Simulation summary

At the HSE06 level, MoCr$_{3}$La$_{2}$Sr$_{2}$O$_{12}$ [C2/m] shows a computed least direct gap of 1.47 eV.